## Al2CuPtTi2 (P-6m2)
HSEsol+SOC results
volume: 14.6 Å³ per atom

## BiLu2AsO8 (C2), under biaxial strain of +2.4% in the (001) plane
HSE06 hybrid DFT results
remark: doubtful: the cells may differ in a second way, such as a distortion that only some of them made, so their differences needn't come from the stated change
calculated smallest direct gap: 3.009 eV